1. trigonal InGa2N3 (space group P3m1), Sn_In defect (site 1 of 2), 1 in every 6 substituted: PBEsol+D3 computed largest spacing between adjacent energy levels near the Fermi level 0.471 eV, computed HOMO-LUMO energy gap ΔE_HL 0.000 eV